DFT-PBEsol run on CaIn2As (P4/mmm) finished: lowest zone-center optical phonon frequency (negative if imaginary) = -61.86 cm^-1
MACE-MPA-0 (machine-learned potential) run on Ti3TaCN (Amm2) finished: lowest zone-center optical phonon frequency (negative if imaginary) = 77.10 cm^-1
rVV10 run on Sc2BiSbTe6 (Cm) finished: lowest zone-center optical phonon frequency (negative if imaginary) = 39.14 cm^-1
SevenNet-l3i5 (machine-learned potential) run on Zr2CdAl (P4/mmm) finished: lowest zone-center optical phonon frequency (negative if imaginary) = 82.38 cm^-1
PET-OMAD-S (machine-learned potential) run on ordered Ge0.5Sn0.5Se0.75Te0.25 (P4mm) finished: lowest zone-center optical phonon frequency (negative if imaginary) = -85.72 cm^-1
MACE-MPA-0 (machine-learned potential) run on MgPt5Pd2 (I4/mmm) finished: lowest zone-center optical phonon frequency (negative if imaginary) = 69.90 cm^-1
PET-MAD-S 1.6 (machine-learned potential) run on Ge2PbC2 (Ima2) finished: lowest zone-center optical phonon frequency (negative if imaginary) = 24.93 cm^-1
DFT-PBEsol run on Ti5Ir6Al (Immm) finished: lowest zone-center optical phonon frequency (negative if imaginary) = 70.02 cm^-1
DFT (LDA) run on Ni2CuSn (Fm-3m) finished: lowest zone-center optical phonon frequency (negative if imaginary) = 164.8 cm^-1
optB88-vdW run on PdTe (Fm-3m), +0.5% biaxial strain in the (001) plane finished: lowest zone-center optical phonon frequency (negative if imaginary) = 127.5 cm^-1
PET-MAD-S 1.6 (machine-learned potential) run on TiZnPt10P2 (I4/mmm) finished: lowest zone-center optical phonon frequency (negative if imaginary) = 57.75 cm^-1
r2SCAN+D3(BJ) run on C14H10N2 (P21/c), at a pressure of 2 GPa finished: lowest zone-center optical phonon frequency (negative if imaginary) = 68.72 cm^-1